{"formula": "cubic SiAs4Se8", "sg": "F-43m", "xc": "r2SCAN+rVV10", "mean Bader basin volume (Si) [Å³]": 9.2, "mean Bader basin volume (As) [Å³]": 17.7, "mean Bader basin volume (Se) [Å³]": 30.6}
{"formula": "monoclinic Ga2Co4LaCa2", "sg": "C2/m", "xc": "r²SCAN", "mean Bader basin volume (Ca) [Å³]": 14.6, "mean Bader basin volume (La) [Å³]": 24.9, "mean Bader basin volume (Co) [Å³]": 19.1, "mean Bader basin volume (Ga) [Å³]": 21.7}
{"formula": "thorite (ThSiO4)", "xc": "r²SCAN", "elastic constant (C11) [GPa]": 315, "elastic constant (C12) [GPa]": 48.6, "elastic constant (C13) [GPa]": 126, "elastic constant (C33) [GPa]": 402, "elastic constant (C44) [GPa]": 63.8, "elastic constant (C66) [GPa]": 15.4}
{"formula": "NaTlBr2", "sg": "R-3m", "xc": "r2SCAN+rVV10", "mean Bader basin volume (Na) [Å³]": 9.7, "mean Bader basin volume (Tl) [Å³]": 31.9, "mean Bader basin volume (Br) [Å³]": 40.1}
{"formula": "monoclinic Fr3S2O8", "sg": "C2/m", "xc": "r²SCAN", "mean Bader charge (Fr) [e]": 0.93, "mean Bader charge (S) [e]": 4.06, "mean Bader charge (O) [e]": -1.36}
{"formula": "monoclinic NpBi2Na3Se6", "sg": "C2/m", "xc": "r2SCAN+rVV10", "magnetic moment [μB per atom]": 0.00}
{"formula": "tetragonal NiCs2ICl6", "sg": "I4/mmm", "xc": "HSE06", "computed band gap [eV]": 0.12}
{"formula": "Ca2Au15In2", "sg": "R-3m", "xc": "r²SCAN", "colour CIELAB (L*)": 83, "colour CIELAB (a*)": 4, "colour CIELAB (b*)": 8, "colour CIELAB (C*)": 9}